First-principles data

YFe4Al8 [I4/mmm], neutral Fe-on-Al antisite (14-fold site), 26-atom cell / DFT (PBEsol) / density of states within about 0.4 eV of the Fermi level: 0.635 states/eV per atom / spin polarisation near the Fermi level: -28.00 % / net spin moment of the cell: 13.24 μB / largest spin moment on one atom: 2.360 μB
Pt4AlGa7 [P-43m], Zn substituting for Ga (site 2 of 3), 1 in 28 / DFT (PBEsol) (remark: doubtful) / substitution energy: 0.4 eV
hexagonal-diamond Ge(101̄0), 6.9 Å slab, dangling bonds saturated with H / DFT (PBEsol) / surface energy relative to the bulk and H2 molecules: 0.325 J/m²
Cd2SeTe [R3m], under -2.4% of biaxial strain in the (0001) plane ({111} on the underlying cubic axes) / DFT (PBEsol) (remark: doubtful) / lattice constant c: 22.13 Å
EuCd₂As₂(0001) [P3̄m1, #164], d_slab = 21.3 Å / r2SCAN meta-GGA (remark: doubtful: it includes the strain energy of another functional's geometry) / surface energy: 0.5 J/m2
Ti2MoAl [Fm-3m], (110) surface, 11.1 Å film / EAM (force field) / surface energy: 1.4 J/m2
TaSi2 [I4/mmm], (001) surface, 16.3 Å film / BLYP (remark: doubtful: it includes the strain energy of another functional's geometry) / surface energy: 1.2 J/m2
InS [P6₃/mmc, #194], free-standing 2D crystal, 1 ML / HSE06@PBE / ionization energy: 6.9 eV